{"compound": "underdense amorphous InGaZnO4 of density 5.24 g/cm³", "system": "O atom (bonded to 3 In; 2.86 Å from the defect) at interstitial H (charge +1; as a hydroxyl; nearest metals Zn at 2.4 Å, Zn at 2.5 Å, In at 2.7 Å, Ga at 3.5 Å and In at 3.6 Å)", "method": "LAK on r2SCAN geometries", "remark": "such values missed their lab check; a learned potential made the glass", "quadrupole coupling C_Q of ¹⁷O [MHz]": 4.95}